Ta2Nb (No. 139); MS-PBEl; density of states within about 0.2 eV of the Fermi energy: 1.385 states/eV per atom; ⟨vF⟩: 4.937 10⁵ m/s
WRu (No. 51); DFT-PBEsol; density of states within about 0.2 eV of the Fermi energy: 1.056 states/eV per atom; ⟨vF⟩: 3.775 10⁵ m/s
HfIn3N4 (No. 221); DFT-HSE06; density of states within about 0.2 eV of the Fermi energy: 0.243 states/eV per atom
Sr2CoIrIn4 (No. 38); DFT-PBEsol; density of states within about 0.2 eV of the Fermi energy: 0.681 states/eV per atom
Ru3PtAl4 (Pmmm), on the lattice of Ru3NiAl4; DFT-PBEsol; density of states within about 0.2 eV of the Fermi energy: 0.526 states/eV per atom
LaCuC2 (No. 38); DFT-r2SCAN; density of states within about 0.2 eV of the Fermi energy: 0.254 states/eV per atom; ⟨vF⟩: 4.524 10⁵ m/s; unscreened plasma energy averaged over polarisation directions: 3.319 eV; ρ0λ averaged over transport directions: 23.48 10⁻¹⁶ Ω m²
Cu2ZnSnSeTe3 (No. 8), +1% isotropic strain within the (001) plane; r2SCAN+SOC; density of states within about 0.2 eV of the Fermi energy: 0.049 states/eV per atom
HfTaNi2Ge4 (No. 99); DFT-PBEsol; density of states within about 0.2 eV of the Fermi energy: 0.762 states/eV per atom